With DFT (PBEsol), we obtain for a substitutional P impurity at the N site (P_N) (next to 2 Al and 4 Y) in monoclinic Y₃Sc₂AlN₆ (space group No. 8) (doped with 16.7% phosphorus) a theoretical gap between filled and empty levels of 0.000 eV.
Calculations on a neutral vacant Cd site (Va_Cd) (site 2 of 4) in monoclinic ordered Cd₀.₈Zn₀.₂S₀.₈Te₀.₂ (space group No. 8) (periodic cell with 30 atoms) with DFT (PBEsol) yield a theoretical gap between filled and empty levels of 0.000 eV.
With DFT (r2SCAN), we obtain for a neutral C vacancy in Si5CGe4 (space group I-4) (40-atom cell) a theoretical gap between filled and empty levels of 0.000 eV.
Calculations on a neutral vacant Ba site (Va_Ba) (next to 6 As and 6 Au) in trigonal Ba₃Au₂Zn₂As₄ (space group No. 164) (periodic cell with 33 atoms) with AM05 yield a theoretical gap between filled and empty levels of 0.000 eV.
With hybrid DFT (HSE06), we obtain for a neutral native Sb interstitial (Sbᵢ) in monoclinic HfMoSb₄ (space group No. 8) (periodic cell with 48 atoms) a theoretical gap between filled and empty levels of 0.000 eV.
Calculations on Sr2ZnAsBi (space group Cmc21) with TM yield a theoretical gap between filled and empty levels of 0.080 eV.
With hybrid DFT (HSE06), we obtain for a substitutional vanadium impurity at the Cu site in 2H-ScCuO₂ (space group No. 194) (doped with 25% vanadium) (remark: doubtful: the moment doesn't fit the electron count, so bands are partly filled on this k-mesh) a theoretical gap between filled and empty levels of 0.000 eV, a net spin moment of the cell of 2.112 μB and a largest spin moment on one atom of 1.912 μB.
Calculations on a neutral vacant H site (Va_H) (site 2 of 2) in triclinic H₂CuSeO₅ (space group No. 2) (periodic cell with 36 atoms) with r2SCANh yield a theoretical gap between filled and empty levels of 1.408 eV, a net spin moment of the cell of 3 μB and a largest spin moment on one atom of 0.884 μB.